First-principles data

Formula & Space group & System & Functional & Remark & Highest Γ-point phonon frequency [cm-1] \\
\hline
CdI2-type NiO2 & - & - & PBE+D3(BJ) & without LO-TO splitting & 629 \\
B20 RuSi & - & pressurized to 3 GPa & PET-OMat-S (machine-learned potential) & without LO-TO splitting & 435 \\
Mn2ZrTiO6 & R3 & - & SevenNet-l3i5 (machine-learned potential) & not the ground state; without LO-TO splitting & 631 \\
Ga4TeSeS2 & #156 & - & PET-MAD-S 1.6+D3(BJ) (machine-learned potential) & without LO-TO splitting & 336 \\